the reaction CH3OH* → CH3* + OH* on Ir(111) precovered with 3.9 CO per nm² (1.03 nm² cell) was studied in harmonic transition-state theory on rev-vdW-DF2 (remark: this method missed its lab check on clean surfaces' barriers), where its log10 of the forward rate constant in s⁻¹ (200 °C) equals -6.8, its log10 of the forward rate constant in s⁻¹ (300 °C) equals -3.3, its log10 of the forward rate constant in s⁻¹ (400 °C) equals -0.8, its log10 of the backward rate constant in s⁻¹ (300 °C, per site at unit coverages) equals -2.8 and its log10 of the reaction probability per collision from the gas (300 °C, if the layer doesn't block it) equals -15.2. Within harmonic transition-state theory on rev-vdW-DF2, the reaction Mo((CH3)3CN)2(N(CH3)2)2* → Mo((CH3)3CN)2(N(CH3)2)* + N(CH3)2* on Mo/Si-terminated tetragonal MoSi2(110) (remark: this method missed its lab check on barriers; only an estimate, as no saddle converged) is found to have a log10 of the forward rate constant in s⁻¹ (200 °C) of 8.3, a log10 of the forward rate constant in s⁻¹ (300 °C) of 9.3, a log10 of the forward rate constant in s⁻¹ (400 °C) of 10.0, a log10 of the backward rate constant in s⁻¹ (300 °C, per site at unit coverages) of -2.0 and a log10 of the reaction probability per collision from the gas (300 °C) of 0.0. the reaction Ru(CH2CHCHCH2)(PhEt)* → Ru(CH2CHCHCH)(PhEt)* + H* on Ru(0001) precovered with 1.3 PhEt per nm² (1.59 nm² cell, PhEt: ethylbenzene) was studied in harmonic transition-state theory on RPBE//rev-vdW-DF2 (remark: an adsorbate's ring lies on the surface, and has nearly left its metal; may be too fast, as any rise to the separated fragments isn't counted; the reactant is unbound in this method, so this means little), where its log10 of the forward rate constant in s⁻¹ (200 °C) equals 7.1, its log10 of the forward rate constant in s⁻¹ (300 °C) equals 8.0 and its log10 of the forward rate constant in s⁻¹ (400 °C) equals 8.6. Within harmonic transition-state theory on optB88-vdW//rev-vdW-DF2, the reaction H2* → 2 H* on Al-terminated RuAl(100) precovered with 14.9 Al per nm² (1.07 nm² cell) (remark: the same calculation in rev-vdW-DF2 missed its lab check on clean surfaces' barriers; the layer is metastable) is found to have a log10 of the forward rate constant in s⁻¹ (200 °C) of 3.8, a log10 of the forward rate constant in s⁻¹ (300 °C) of 4.8, a log10 of the forward rate constant in s⁻¹ (400 °C) of 5.6, a log10 of the backward rate constant in s⁻¹ (300 °C, per site at unit coverages) of 5.0 and a log10 of the reaction probability per collision from the gas (300 °C) of -6.5.